inverse perovskite Ba3PbO was studied in LAK, where its formation energy from the elements equals -1.6 eV/atom. tetragonal Ti2VC2N [I4mm, tetragonal] was studied in r2SCAN meta-GGA, where its formation energy from the elements equals -1.2 eV/atom. Within DFT-LDA, W3Ni [Pm-3m] is found to have a formation energy from the elements of 0.1 eV/atom. L12-ordered AgAu3 was studied in PET-OMAD-S (machine-learned potential), where its formation energy from the elements equals 0.0 eV/atom.